Computed values

[r²SCAN+rVV10] H-terminated Si(110) (one H per surface Si atom), etch step (*Si)(*SiH)2SiH + HF(g) + H2O(g) → (*Si)(*SiH)SiHF + *SiH2 + H2O(g) (HF breaking the Si-Si chain bond, with H2O as the proton's relay), simulation box with 1.25 nm² in-plane area: lower bound on the imaginary frequency of the transition state = 1019 cm^-1
[r²SCAN+rVV10] bare α-quartz SiO2(0001), closed by siloxane bridges, etch step (*O)4Si + HF(g) + NH3(g) → (*O)3SiF + *OH + NH3(g) (HF breaking the Si-O back bond, with NH3 as the proton's relay), 1.44 nm² cell (remark: the saddle covers only part of the step; so low a frequency is only rough): lower bound on the imaginary frequency of the transition state = 163 cm^-1
[r²SCAN+rVV10] H-terminated Si0.5Ge0.5(100)-(2×1) with one H per dimer atom, etch step (*GeH)(*Si)2Si(OH) + H2O(g) → (*Si)2Si(OH)2 + *GeH2 (H2O breaking the Si-Ge dimer bond), initial coordination shell of Si: O at 1.66 Å, two Si at 2.35 and 2.36 Å, Ge at 2.47 Å, rupture of the 2.47 Å bond, supercell area 1.22 nm² (remark: one random arrangement of the alloy; so low a frequency is only rough): lower bound on the imaginary frequency of the transition state = 176 cm^-1
[r²SCAN+rVV10] β-Si3N4(0001) with 6.0 NH2 and 6.0 NH per nm², reaction N-Hf(C5H5)(NMe2)2* + NH3 + NH3 → N-Hf(C5H5)(NH2)(NMe2)* + HNMe2 + NH3 (co-reactant's ligand exchange; following N-H* + HfCp(NMe2)3 → N-Hf(C5H5)(NMe2)2* + HNMe2; the grafted Hf is bonded to one NH of the surface), 1.50 nm² cell: lower bound on the imaginary frequency of the transition state = 528 cm^-1
[r²SCAN+rVV10] bare tetragonal SrTiO3(001), SrO-ended, etch step *Sr + *OH + HCl(g) → *Sr-Cl + H2O(g) (HCl turning OH into H2O, with its Cl going to Sr; once the site has reacted with 1 HCl), 1.21 nm² cell (remark: the saddle covers only a later part of the step): lower bound on the imaginary frequency of the transition state = 284 cm^-1
[r²SCAN+rVV10] hydrogen-passivated germanium (111) surface, reaction Si2H6(g) + H* → SiH3* + SiH4(g) (exchange with a surface group; the molecule's Si atom gives one of its own H atoms to the leaving group, and takes the surface's) at a surface Ge atom, slab model with a 1.25 nm² lateral cell: lower bound on the imaginary frequency of the transition state = 96 cm^-1